Simulation summary

r2SCAN+rVV10 gives CdSb2O6 (P2) a volume of 12.2 Å³ per atom.